First-principles data

CH5B9Br5Cs (P4/nmm, no. 129) | r²SCAN+rVV10 | mean atoms-in-molecules (AIM) charge on Cs: 0.87 e | mean atoms-in-molecules (AIM) charge on B: 0.76 e | mean atoms-in-molecules (AIM) charge on C: -2.36 e | mean atoms-in-molecules (AIM) charge on H: -0.45 e | mean atoms-in-molecules (AIM) charge on Br: -0.63 e
MgMnP (P4/nmm) | DFT (r2SCAN) | mean atoms-in-molecules (AIM) charge on Mg: 1.62 e | mean atoms-in-molecules (AIM) charge on Mn: 0.35 e | mean atoms-in-molecules (AIM) charge on P: -1.97 e
Ag4PbCl6 (Cm) | r²SCAN+rVV10 | mean atoms-in-molecules (AIM) charge on Ag: 0.60 e | mean atoms-in-molecules (AIM) charge on Pb: 1.35 e | mean atoms-in-molecules (AIM) charge on Cl: -0.62 e
Ba2EuNbO6 (C2/c, no. 15) | DFT (r2SCAN) | mean atoms-in-molecules (AIM) charge on Ba: 1.58 e | mean atoms-in-molecules (AIM) charge on Eu: 2.05 e | mean atoms-in-molecules (AIM) charge on Nb: 2.86 e | mean atoms-in-molecules (AIM) charge on O: -1.35 e
SrLa4Te5 (I4/mmm, no. 139) | r²SCAN+rVV10 | mean atoms-in-molecules (AIM) charge on Sr: 1.42 e | mean atoms-in-molecules (AIM) charge on La: 1.51 e | mean atoms-in-molecules (AIM) charge on Te: -1.49 e
Dy2VO5 (P21/c, no. 14) | r²SCAN+U | mean atoms-in-molecules (AIM) charge on Dy: 2.21 e | mean atoms-in-molecules (AIM) charge on V: 2.11 e | mean atoms-in-molecules (AIM) charge on O: -1.31 e
KAs2Se4 (P-1, no. 2) | r²SCAN+rVV10 | mean atoms-in-molecules (AIM) charge on K: 0.82 e | mean atoms-in-molecules (AIM) charge on As: 0.58 e | mean atoms-in-molecules (AIM) charge on Se: -0.50 e
Hf4In2CP (P-3m1) | DFT (r2SCAN) | mean atoms-in-molecules (AIM) charge on Hf: 1.52 e | mean atoms-in-molecules (AIM) charge on In: -0.91 e | mean atoms-in-molecules (AIM) charge on C: -2.32 e | mean atoms-in-molecules (AIM) charge on P: -1.92 e
TaPd5Au2 (I4/mmm, no. 139) | DFT (r2SCAN) | mean atoms-in-molecules (AIM) charge on Ta: 1.66 e | mean atoms-in-molecules (AIM) charge on Pd: -0.27 e | mean atoms-in-molecules (AIM) charge on Au: -0.15 e
C17H13CuN3O6 (C2, no. 5) | r²SCAN+rVV10 | mean atoms-in-molecules (AIM) charge on N: -1.12 e | mean atoms-in-molecules (AIM) charge on H: 0.19 e | mean atoms-in-molecules (AIM) charge on Cu: 1.21 e | mean atoms-in-molecules (AIM) charge on C: 0.38 e | mean atoms-in-molecules (AIM) charge on O: -1.15 e
ScHf2Fe (Cmcm, no. 63) | DFT (r2SCAN) | mean atoms-in-molecules (AIM) charge on Sc: 1.31 e | mean atoms-in-molecules (AIM) charge on Hf: 0.41 e | mean atoms-in-molecules (AIM) charge on Fe: -2.13 e
Ca2LaSb2 (P-3m1) | r²SCAN+rVV10 | mean atoms-in-molecules (AIM) charge on Ca: 1.33 e | mean atoms-in-molecules (AIM) charge on La: 1.51 e | mean atoms-in-molecules (AIM) charge on Sb: -2.09 e